Calculated properties

Ge(111), with one H on each top Ge atom, etch step (*Ge)3GeH + HF(g) + NH3(g) → (*Ge)3GeF + H2(g) + NH3(g) (HF replacing H, with NH3 as the proton's relay), 1.25 nm² cell by r2SCAN+rVV10 -> Ge-F distance at the transition state (a bond that the reaction forms) 1.87 Å, N-H distance at the transition state (a bond that the reaction forms) 1.02 Å, H-H distance at the transition state (a bond that the reaction forms) 1.07 Å, fluorine–hydrogen separation in the transition state for the bond that breaks 1.94 angstrom, nitrogen–hydrogen separation in the transition state for the bond that breaks 1.24 angstrom, germanium–hydrogen separation in the transition state for the bond that breaks 1.82 angstrom